Ti<sub>6</sub>CdSn (Pmm2) / PET-OMAD-S (machine-learned potential) (remark: without LO-TO splitting) / highest optical phonon frequency at Γ: 265 cm-1
cadmium aluminate (R3m) / r2SCAN+D3(BJ) (remark: without LO-TO splitting) / highest optical phonon frequency at Γ: 818 cm-1
Sr<sub>2</sub>CaI<sub>6</sub> (C2/m) / PET-OMat-S+D3(BJ) (machine-learned potential) (remark: without LO-TO splitting) / highest optical phonon frequency at Γ: 183 cm-1
C4H3Cl2NS (P21/c), at 1.5 GPa / PET-OMAD-S+D3(BJ) (machine-learned potential) (remark: without LO-TO splitting) / highest optical phonon frequency at Γ: 3146 cm-1
C<sub>6</sub>H<sub>11</sub>I<sub>3</sub>N<sub>2</sub>O (P2<sub>1</sub>/c), at p = 2 GPa / PBEsol (remark: without LO-TO splitting) / highest optical phonon frequency at Γ: 3435 cm-1
IrCo<sub>8</sub> (I4/mmm) / SevenNet-0 (machine-learned potential) (remark: without LO-TO splitting) / highest optical phonon frequency at Γ: 249 cm-1
inverse perovskite La<sub>3</sub>InO / MACE-MPA-0 (machine-learned potential) (remark: without LO-TO splitting) / highest optical phonon frequency at Γ: 243 cm-1
MgCoNi3O8 (R-3m) / CHGNet 0.3.0 (machine-learned potential) (remark: without LO-TO splitting) / highest optical phonon frequency at Γ: 593 cm-1
alpha-sodium monouranate, strained +4.5% in shear between [010] and [100] / r2SCAN (remark: without LO-TO splitting) / highest optical phonon frequency at Γ: 762 cm-1
ZrSi6C3Ge4 (Cm) / SevenNet-0 (machine-learned potential) (remark: doubtful: it relaxed to a cell whose proportions differ from the given one's by over 8%; without LO-TO splitting) / highest optical phonon frequency at Γ: 708 cm-1
Ti<sub>5</sub>Ni<sub>6</sub>Cu (Immm) / PBEsol (remark: without LO-TO splitting) / highest optical phonon frequency at Γ: 299 cm-1
manganese disilicide (P4/mmm) / PBEsol (remark: without LO-TO splitting) / highest optical phonon frequency at Γ: 473 cm-1
Mn<sub>2</sub>FePt<sub>2</sub>CoAl<sub>2</sub> (P-4m2) / PBEsol (remark: without LO-TO splitting) / highest optical phonon frequency at Γ: 351 cm-1
tetragonal Ca₂HFBr₂ (P4̄m2) / PBEsol (remark: doubtful: it relaxed to a cell whose proportions differ from the given one's by over 8%; without LO-TO splitting) / highest optical phonon frequency at Γ: 950 cm-1
β-germanium disulfide (P2<sub>1</sub>/c) / r2SCAN+rVV10 (remark: without LO-TO splitting) / highest optical phonon frequency at Γ: 455 cm-1
ordered Zr<sub>2</sub>Zn<sub>0.5</sub>Cd<sub>0.5</sub> (P4/nmm) / PET-MAD-S 1.6 (machine-learned potential) (remark: without LO-TO splitting) / highest optical phonon frequency at Γ: 183 cm-1
Mo<sub>2</sub>RuCo<sub>5</sub> (Amm2) / MACE-MPA-0 (machine-learned potential) (remark: without LO-TO splitting) / highest optical phonon frequency at Γ: 223 cm-1
CaZnSeTe (R3m) / WC (remark: without LO-TO splitting) / highest optical phonon frequency at Γ: 247 cm-1
Pt<sub>5</sub>GeP (P4/mmm) / MACE-MPA-0 (machine-learned potential) (remark: without LO-TO splitting) / highest optical phonon frequency at Γ: 347 cm-1
ScPt<sub>2</sub>Cu (P4/mmm) / PET-OMAD-S (machine-learned potential) (remark: without LO-TO splitting) / highest optical phonon frequency at Γ: 246 cm-1
Ta<sub>2</sub>Mo<sub>5</sub> (I4/mmm) / PBEsol (remark: without LO-TO splitting) / highest optical phonon frequency at Γ: 268 cm-1
Cs<sub>2</sub>Cu<sub>2</sub>HfSe<sub>4</sub> (C222) / PET-OMat-S (machine-learned potential) (remark: without LO-TO splitting) / highest optical phonon frequency at Γ: 246 cm-1
Ba4SSe3 (R-3m) / PET-MAD-S 1.6 (machine-learned potential) (remark: without LO-TO splitting) / highest optical phonon frequency at Γ: 218 cm-1
Ag<sub>3</sub>In<sub>2</sub> (Fddd) / SevenNet-0 (machine-learned potential) (remark: without LO-TO splitting) / highest optical phonon frequency at Γ: 153 cm-1
C6H2F4O2 (P21/c), +3% biaxial strain in the (010) plane / rVV10 (remark: without LO-TO splitting) / highest optical phonon frequency at Γ: 3319 cm-1
MgIr<sub>2</sub>Sn<sub>2</sub> (P4/nmm) / SevenNet-l3i5 (machine-learned potential) (remark: without LO-TO splitting) / highest optical phonon frequency at Γ: 248 cm-1
C<sub>10</sub>H<sub>10</sub>Cl<sub>4</sub>N<sub>2</sub>Pt (C2/m) / r2SCAN+D3(BJ) (remark: without LO-TO splitting) / highest optical phonon frequency at Γ: 3251 cm-1
YbAs (Fm-3m) / r2SCAN (remark: without LO-TO splitting) / highest optical phonon frequency at Γ: 169 cm-1
NiZnAs (P4/nmm) / PET-OMat-S (machine-learned potential) (remark: without LO-TO splitting) / highest optical phonon frequency at Γ: 239 cm-1
KHgTe (C2/m) / PBEsol (remark: without LO-TO splitting) / highest optical phonon frequency at Γ: 133 cm-1
Ag2TeBr6 (R-3) / MACE-MPA-0+D3(BJ) (machine-learned potential) (remark: without LO-TO splitting) / highest optical phonon frequency at Γ: 173 cm-1
SrAuGa6 (P4/mmm) / MACE-MPA-0 (machine-learned potential) (remark: without LO-TO splitting) / highest optical phonon frequency at Γ: 206 cm-1